Calculated properties

Compound; Symmetry; Case; Functional; Average electron effective mass [mₑ]
Al3GaO6; Cm; biaxial ε∥ = +0.75%, (001) plane; PBEsol; 0.34
B2NP; P-6m2; P = 6 GPa; r2SCAN+rVV10; 0.11
zirconium titanate (ZrTiO4); C2/m; -; PBE; 1.83
Cd4S5SeZn2; P3m1; -; PBEsol; 0.11